Calculated properties

Formula & Symmetry & Functional & Remark & Bulk ballistic G/A along [10$\bar{1}$] (T = 300 K) [×10¹⁵ S/m²] \\
\hline
Ta & Im-3m & PBEsol on rescaled r2SCAN geometries & not checked against measurements & 1.79 \\